Q: What does PET-OMAD-S+D3(BJ) (machine-learned potential) give for monoclinic Li<sub>2</sub>GeS<sub>3</sub> (lithium metathiogermanate) (Cc) (shear strain of +1.12% between the [001] and [010] directions)?
A: The E<sub>strain</sub> is 0.160 meV per atom and the shearing stress (τ) is 0.245 GPa.

Task: estimate the BKS (force field) result for monoclinic SiO<sub>2</sub> (silica) (Cc) (-1.2% uniaxial deformation along [010]) (remark: doubtful: it relaxed to a cell whose proportions differ from the given one's by over 8%).
Answer: E<sub>strain</sub> 0.398 meV per atom and applied uniaxial stress (σ > 0 for tension) -0.726 GPa

Task: estimate the DFT (PBEsol) result for orthorhombic intermetallic Pt<sub>2</sub>NiAg<sub>2</sub>Cu<sub>7</sub> (Pmmm) (-1.2% biaxial strain parallel to (001)).
Answer: E<sub>strain</sub> 2.069 meV per atom and average in-plane normal stress (+ tensile, − compressive) -2.093 GPa

Q: What does PBE+D3(BJ) give for monoclinic Al<sub>2</sub>GaB<sub>3</sub>N<sub>6</sub> (Cm) (+1.5% uniaxial deformation along [010])?
A: The E<sub>strain</sub> is 3.451 meV per atom and the applied uniaxial stress (σ > 0 for tension) is 8.437 GPa.

Task: estimate the r2SCAN meta-GGA result for rhombohedral gallium scandium indium oxide Ga<sub>2</sub>ScInO<sub>6</sub> (R3) (-3% biaxial strain parallel to (0001)).
Answer: E<sub>strain</sub> 26.46 meV per atom and average in-plane normal stress (+ tensile, − compressive) -13.29 GPa

Q: What does vdW-DF-C09 give for rhombohedral Sb (R-3m) (-1% biaxial strain in the (10-10) plane)?
A: The E<sub>strain</sub> is 0.824 meV per atom and the average in-plane normal stress (+ tensile, − compressive) is -0.632 GPa.

Q: What does PW91 give for monoclinic TaAs<sub>2</sub> (tantalum diarsenide) (C2/m) (-0.8% biaxial strain parallel to (010))?
A: The E<sub>strain</sub> is 2.314 meV per atom and the average in-plane normal stress (+ tensile, − compressive) is -2.511 GPa.

Q: What does MACE-MPA-0 (machine-learned potential) give for rhombohedral tantalum tungsten carbide Ta<sub>4</sub>WC<sub>5</sub> (R-3m) (-0.75% biaxial strain parallel to (0001))?
A: The E<sub>strain</sub> is 2.318 meV per atom and the average in-plane normal stress (+ tensile, − compressive) is -4.547 GPa.

Task: estimate the SevenNet-0 (machine-learned potential) result for orthorhombic Sn<sub>8</sub>S<sub>2</sub>Se<sub>3</sub>Te<sub>3</sub> (Pmm2) (+1% biaxial strain parallel to (010)).
Answer: E<sub>strain</sub> 0.779 meV per atom and average in-plane normal stress (+ tensile, − compressive) 0.414 GPa

Task: estimate the PET-OMat-S (machine-learned potential) result for GeSi3 (R3m) (+2% biaxial strain in the (0001) plane).
Answer: E<sub>strain</sub> 9.754 meV per atom and average in-plane normal stress (+ tensile, − compressive) 3.578 GPa

Task: estimate the MACE-MPA-0 (machine-learned potential) result for tetragonal Co<sub>10</sub>B<sub>4</sub>CTe (I422) (-3% biaxial strain parallel to (001)).
Answer: E<sub>strain</sub> 19.41 meV per atom and average in-plane normal stress (+ tensile, − compressive) -11.36 GPa

Task: estimate the AM05 result for monoclinic indium gallium arsenide In<sub>5</sub>GaAs<sub>6</sub> (Cm) (+3.6% biaxial strain parallel to (001)).
Answer: E<sub>strain</sub> 24.43 meV per atom and average in-plane normal stress (+ tensile, − compressive) 3.698 GPa

Q: What does Stillinger-Weber (force field) give for wurtzite zinc sulfide (+1.6% uniaxial deformation along [11-20])?
A: The E<sub>strain</sub> is 0.928 meV per atom and the applied uniaxial stress (σ > 0 for tension) is 0.970 GPa.

Task: estimate the SevenNet-l3i5 (machine-learned potential) result for rhombohedral SnSi<sub>3</sub>Ge<sub>4</sub> (R3m) (-2.25% biaxial strain parallel to (0001)).
Answer: E<sub>strain</sub> 9.690 meV per atom and average in-plane normal stress (+ tensile, − compressive) -2.991 GPa

Q: What does DFT (PBE) give for InGaAlP3 (P3m1) (-1.5% uniaxial strain along [1-100])?
A: The E<sub>strain</sub> is 1.781 meV per atom and the applied uniaxial stress (σ > 0 for tension) is -1.633 GPa.

Task: estimate the PET-OMat-S (machine-learned potential) result for YB3O6 (Ibam) (+1.2% biaxial strain in the (100) plane).
Answer: E<sub>strain</sub> 3.249 meV per atom and average in-plane normal stress (+ tensile, − compressive) 4.233 GPa

Q: What does DFT (PBE) give for monoclinic potassium lithium aluminum phosphide K<sub>8</sub>LiAlP<sub>4</sub> (C2/m) (+1% biaxial strain parallel to (010))?
A: The E<sub>strain</sub> is 0.568 meV per atom and the average in-plane normal stress (+ tensile, − compressive) is 0.281 GPa.

Q: What does PET-OMAD-S (machine-learned potential) give for tetragonal Nb<sub>2</sub>CN (P4/nmm) (-2.4% [001] uniaxial strain, lateral dimensions fixed)?
A: The E<sub>strain</sub> is 10.97 meV per atom and the applied uniaxial stress (σ > 0 for tension) is -14.20 GPa.

Task: estimate the EAM (force field) result for WMo3 (P2/m) (-0.75% biaxial strain in the (001) plane).
Answer: E<sub>strain</sub> 2.709 meV per atom and average in-plane normal stress (+ tensile, − compressive) -3.694 GPa

Task: estimate the SevenNet-l3i5 (machine-learned potential) result for NbWGe2Si2 (Cm) (+2% biaxial strain in the (001) plane).
Answer: E<sub>strain</sub> 10.18 meV per atom and average in-plane normal stress (+ tensile, − compressive) 5.344 GPa

Task: estimate the DFT (PBEsol) result for trigonal indium gallium aluminum antimonide In<sub>3</sub>GaAl<sub>2</sub>Sb<sub>6</sub> (P3m1) (-1% biaxial strain parallel to (11-20)).
Answer: E<sub>strain</sub> 2.027 meV per atom and average in-plane normal stress (+ tensile, − compressive) -0.911 GPa

Task: estimate the rigid-ion Morse (force field) result for theta-alumina (+4.5% biaxial strain parallel to (001)).
Answer: E<sub>strain</sub> 41.73 meV per atom and average in-plane normal stress (+ tensile, − compressive) 16.58 GPa

Task: estimate the MACE-MPA-0 (machine-learned potential) result for rhombohedral Ru<sub>4</sub>GeSi<sub>3</sub> (R3) (+4.5% uniaxial deformation along [0001]).
Answer: E<sub>strain</sub> 23.16 meV per atom and applied uniaxial stress (σ > 0 for tension) 11.37 GPa

Task: estimate the DFT (PBE) result for wurtzite gallium nitride (P6<sub>3</sub>mc) (+1% uniaxial deformation along [0001]).
Answer: E<sub>strain</sub> 1.219 meV per atom and applied uniaxial stress (σ > 0 for tension) 3.232 GPa

Q: What does PET-OMAD-S (machine-learned potential) give for a sheet of TaWS3Se (+1% uniaxial strain in its plane, at right angles to a shortest lattice vector)?
A: The E<sub>strain</sub> is 0.893 meV per atom and the in-plane uniaxial stress (+ tensile, − compressive) is 0.933 N/m.

Task: estimate the revPBE result for PtNi3Al4 (P4/mmm) (+1.6% biaxial strain in the (001) plane) (remark: doubtful: it includes the strain energy of another functional's geometry).
Answer: E<sub>strain</sub> 0.267 meV per atom

Task: estimate the MACE-MPA-0+D3(BJ) (machine-learned potential) result for trigonal AlSc<sub>2</sub>Ga<sub>3</sub>PN<sub>5</sub> (P3) (+3% biaxial strain parallel to (11-20)).
Answer: E<sub>strain</sub> 13.78 meV per atom and average in-plane normal stress (+ tensile, − compressive) 5.538 GPa

Task: estimate the DFT (PBE) result for tetragonal SiZrO<sub>4</sub> (I-4m2) (-2.4% biaxial strain parallel to (001)).
Answer: E<sub>strain</sub> 12.75 meV per atom and average in-plane normal stress (+ tensile, − compressive) -7.366 GPa

Task: estimate the rigid-ion Morse (force field) result for orthorhombic GeSiO<sub>4</sub> (Cmmm) (shear strain of +3% between the [010] and [100] directions).
Answer: E<sub>strain</sub> 3.659 meV per atom and shearing stress (τ) 4.385 GPa

Task: estimate the PET-OMat-S (machine-learned potential) result for Zr2MoRu3Si3 (Amm2) (+1% uniaxial strain along [100]).
Answer: E<sub>strain</sub> 0.756 meV per atom and applied uniaxial stress (σ > 0 for tension) 1.542 GPa

Task: estimate the SevenNet-l3i5 (machine-learned potential) result for Co2HfGa2 (I4/mmm) (+1% uniaxial strain along [001]).
Answer: E<sub>strain</sub> 0.238 meV per atom and applied uniaxial stress (σ > 0 for tension) 0.532 GPa

Q: What does PBE+D3(BJ) give for monoclinic HgCdCl<sub>2</sub>Br<sub>2</sub> (P2<sub>1</sub>/m) (+0.8% uniaxial deformation along [010])?
A: The E<sub>strain</sub> is 0.102 meV per atom and the applied uniaxial stress (σ > 0 for tension) is 0.196 GPa.